Simulation summary

orthorhombic CeGa in Cmcm, orthorhombic by PBEsol → mean Fermi velocity 0.674 10⁵ m/s, spin polarisation near the Fermi level 72.96 %, largest spin moment on one atom 0.591 μB
cubic In2Ge in Fm-3m, cubic by vdW-DF-cx → mean Fermi velocity 8.620 10⁵ m/s
LaNiO2 in R-3m, on the lattice of GdNiO2 by MGGAC → mean Fermi velocity 0.777 10⁵ m/s, largest spin moment on one atom 0.894 μB
L12 TiNi3 by BEEF-vdW → mean Fermi velocity 1.617 10⁵ m/s, energy relative to the P63/mmc structure 17.16 meV/atom
tetragonal Nb3Al in P4/mmm, tetragonal by r2SCAN (remark: doubtful) → mean Fermi velocity 3.502 10⁵ m/s
tetragonal NbPt3 in I4/mmm, tetragonal, +2.4% equibiaxial strain in (001) by AM05 → mean Fermi velocity 4.367 10⁵ m/s
orthorhombic ScPtAuCu in Pmmm, orthorhombic, +2.25% equibiaxial strain in (001) by r2SCAN → mean Fermi velocity 4.418 10⁵ m/s, energy relative to the unstrained cell 6.197 meV/atom, mean in-plane stress, positive in tension 3.259 GPa
hexagonal TiSe in P6_3/mmc, hexagonal by PBEsol (remark: doubtful) → mean Fermi velocity 2.528 10⁵ m/s
Ba2RuAu in R3m by LDA (remark: doubtful) → mean Fermi velocity 2.901 10⁵ m/s
hexagonal ZrPo in P6_3/mmc, hexagonal by PBEsol+SOC → mean Fermi velocity 1.661 10⁵ m/s
rhombohedral P in R-3m, rhombohedral by LDA (remark: doubtful) → mean Fermi velocity 6.110 10⁵ m/s
orthorhombic HfWB2 in Amm2, orthorhombic by v2-sregTM (remark: doubtful) → mean Fermi velocity 4.781 10⁵ m/s
rhombohedral Sr2PtZn in R3m, rhombohedral by PBEsol (remark: doubtful) → mean Fermi velocity 4.246 10⁵ m/s
tetragonal AgCu in P4/mmm, tetragonal, -1% strain applied along the [100] axis by AM05 (remark: doubtful) → mean Fermi velocity 11.57 10⁵ m/s
tetragonal NiAg3 in I4/mmm, tetragonal by r2SCAN → mean Fermi velocity 5.985 10⁵ m/s
B19 VPt, uniaxial strain ∥ [100]: +3.6%, transverse dimensions constant by PBEsol → mean Fermi velocity 2.987 10⁵ m/s, energy relative to the unstrained cell 24.12 meV/atom, uniaxial stress, positive in tension 14.85 GPa
tetragonal TaZnGa2 in P4/mmm, tetragonal by PBEsol (remark: doubtful) → mean Fermi velocity 6.043 10⁵ m/s
cubic V2CrFe in Fm-3m, cubic by OFR2 (remark: doubtful) → mean Fermi velocity 3.009 10⁵ m/s
tetragonal Pd2CuIn in P4/mmm, tetragonal, (110) in-plane biaxial strain of +2%, no out-of-plane cell relaxation by HSE06 (remark: doubtful) → mean Fermi velocity 6.802 10⁵ m/s
monoclinic Si2BGe in C2/m, monoclinic by LDA → mean Fermi velocity 8.425 10⁵ m/s
hexagonal TiPdGe in P-6m2, hexagonal by OFR2 (remark: doubtful) → mean Fermi velocity 3.112 10⁵ m/s
cubic RuPd3 in Pm-3m, cubic, at the lattice parameters of FePd3 by r2SCAN (remark: doubtful) → mean Fermi velocity 3.495 10⁵ m/s
rhombohedral Ba2RhAu in R3m, rhombohedral by PBEsol (remark: doubtful) → mean Fermi velocity 2.011 10⁵ m/s
tetragonal WRhNi2 in I4/mmm, tetragonal, -1.5% equibiaxial strain in (100) by PBEsol → mean Fermi velocity 3.254 10⁵ m/s, energy relative to the unstrained cell 5.958 meV/atom, mean in-plane stress, positive in tension -5.346 GPa